First-principles data

the reaction Ni(CH2CHCH2)(Cp)* → Ni(cyclo[CCHCHCHCH])(CH2CHCH2)* + H* on Al-terminated NiAl(100)
functional: optB88-vdW//rev-vdW-DF2
remark: this method puts whole depositions too far uphill; an adsorbate's ring lies on the surface, and has nearly left its metal
reaction energy for separately adsorbed reactants and products: -0.47 eV

the reaction SiH3CH3* → SiH2CH3* + H* on Ni/Si-terminated NiSi(111) precovered with 8.6 CO per nm², 1.16 nm² cell
functional: rev-vdW-DF2
remark: not checked against measurements; the surface itself rearranges; the layer rearranges into a higher form than its reference, and a lower one may exist
reaction energy for separately adsorbed reactants and products: -0.27 eV

CH* + O* → OH* + C* on the Ir(100) surface
functional: rev-vdW-DF2
remark: not checked against measurements
reaction energy for separately adsorbed reactants and products: 0.07 eV

the reaction Hf(CH3)2Cp2* → Hf(cyclo[CCHCHCHCH])(CH3)2(Cp)* + H* on Hf/N-terminated HfN(100)
functional: rev-vdW-DF2
remark: this method puts whole depositions too far uphill; an adsorbed state has a lower form, perhaps behind a barrier
reaction energy for separately adsorbed reactants and products: -1.73 eV

the reaction Ni(Me-amd)2* → Ni(CH3NC(CH3)NCH2)(Me-amd)* + H* on Al-terminated Ni2Al3(10-11), Me-amd: N,N'-dimethylacetamidinate
functional: optB88-vdW//rev-vdW-DF2
remark: this method puts whole depositions too far uphill
reaction energy for separately adsorbed reactants and products: -0.79 eV

hydroxylated m-HfO$_2$($\bar{1}$11) (2.3 terminal OH nm⁻², 2.3 bridging OH nm⁻²), reaction O-H* + ZnMe2 → O-ZnMe* + CH4 (first ligand exchange), 1.31 nm² cell
functional: RPBE//r2SCAN+rVV10
remark: not checked against measurements; the reference surface relaxed to a lower form
reaction energy with reactants and products at infinite separation: -0.48 eV
E(adsorbed products before desorption) − E(separated reactants): -0.37 eV
volatile by-product desorption energy: -0.11 eV

amorphous LaAlO3, reaction Al-O + HCl → Al-Cl + H-O of one molecule with one Al-O bond, at one 1.76 Å bond picked as typical, with the attacked Al bonded to 4 O, and the leaving O to 2 Al and 1 La at angles of 120° and 134° to the bond
functional: PBE0-D3(BJ) on r2SCAN+rVV10 geometries
remark: the same calculation in r2SCAN+rVV10 missed its lab check on reaction energies; a learned potential made the glass; other bonds change too; the search is unsure in glasses with a metal; the molecule falls apart with no barrier; the attacked bond doesn't fully break
energy of the product minus that of the free molecule plus the empty glass: 0.57 eV

CHCHN* → C$_2$H$_2$* + N* on Co/Si-terminated CoSi$_2$(110)
functional: optB88-vdW//rev-vdW-DF2
remark: not checked against measurements
reaction energy for separately adsorbed reactants and products: 0.38 eV

the reaction RuF4* → RuF3* + F* on Al/Ru-terminated RuAl(110)
functional: optB88-vdW//rev-vdW-DF2
remark: this method puts whole depositions too far uphill
reaction energy for separately adsorbed reactants and products: -0.52 eV

RhCl(CO)$_2$* + O* -> RhCl(CO)* + CO$_2$* on Rh (100)
functional: rev-vdW-DF2
remark: this method puts whole depositions too far uphill
reaction energy for separately adsorbed reactants and products: 0.33 eV

the reaction CH3NH2* → CH2NH2* + H* on Si/Ti-terminated Ti5Si3(0001)
functional: rev-vdW-DF2
remark: not checked against measurements; the program warned about an electronic state
reaction energy for separately adsorbed reactants and products: -1.79 eV

β-ZrF4(-111), ligand transfer F* + In(CH3)3 → CH3* + InF(CH3)2, which hands CH3 to a top Zr atom (originally bonded to 6 F), 1.80 nm² cell
functional: r2SCAN+rVV10
remark: not checked against measurements
ΔE (separated reactants → separated products): 1.12 eV
energy of reaction from the isolated reactants to the adsorbed products, without desorption: -1.08 eV
ΔE$_{des}$ of the gaseous product: 2.20 eV